Calculated properties

DFT (PBE) predicts that the tungsten molybdenum oxide W₂MoO₉ (Cmmm, no. 65) (remark: doubtful: the gap is so narrow that the bands may be inverted) has an electron band mass of 0.23 m₀.

DFT (PBEsol) gives ordered KCl₀.₇₅Br₀.₂₅ (R3̄m, no. 166) (under biaxial strain of +3% in the (0001) plane) an electron band mass of 0.42 m₀.

DFT (r2SCAN) gives the yttrium protactinium oxide YPaO₄ (I4₁/amd, no. 141) an electron band mass of 2.10 m₀.

DFT (PBEsol) gives CrF2 (P21/c) (+0.75% uniaxial strain along [100]) an electron band mass of 2.49 m₀.